We ran ωB97X-D3(BJ) on gaseous CuBr⁻ (doublet, anion of: copper monobromide) and found that its ZPE is 0.013 eV and its harmonic frequency is 213 cm⁻¹. When gaseous CuBr2 (name: copper dibromide) is calculated with ωB97X-D3(BJ), the ZPE is 0.043 eV. When gaseous Si(SiMe3)Cl2⁺ (singlet, cation of: dichloro(trimethylsilyl)silicon) is calculated with ωB97X-D3(BJ), the ZPE is 3.169 eV. We ran ωB97X-D3(BJ) on gaseous Se(NH2)(OiPr)⁻ (doublet, anion of: amido(isopropoxo)selenium) and found that its ZPE is 3.310 eV. We ran ωB97X-D3(BJ) on gaseous ScMe3⁻ (doublet, anion of: trimethylscandium) and found that its ZPE is 2.694 eV. When gaseous borazine is calculated with ωB97X-D3(BJ), the ZPE is 2.554 eV. We ran ωB97X-D3(BJ) on gaseous BOCl2 (name: dichlorooxoboron) and found that its ZPE is 0.239 eV. We ran ωB97X-D3(BJ) on gaseous AlMe2(PH3) (name: dimethyl(phosphine)aluminium) and found that its ZPE is 2.670 eV. When gaseous SiH3(CF3)⁺ (doublet, cation of: (trifluoromethyl)silane) is calculated with ωB97X-D3(BJ) (remark: the ion is at best metastable), the ZPE is 1.032 eV, the lowest harmonic vibrational wavenumber is 38 cm⁻¹ and the harmonic wavenumber of the highest-frequency mode is 2351 cm⁻¹. We ran ωB97X-D3(BJ) on gaseous InCl(OMe) (name: chloro(methoxo)indium) and found that its ZPE is 1.143 eV, its lowest harmonic vibrational wavenumber is 54 cm⁻¹ and its harmonic wavenumber of the highest-frequency mode is 3096 cm⁻¹. We ran ωB97X-D3(BJ) on gaseous Mn(MeCp)(CO)3⁺ (doublet, cation of: tricarbonyl(methylcyclopentadienyl)manganese) and found that its ZPE is 3.797 eV. We ran ωB97X-D3(BJ) on gaseous SeCl(SH)⁻ (doublet, anion of: chloro(sulfanyl)selenium) and found that its ZPE is 0.268 eV.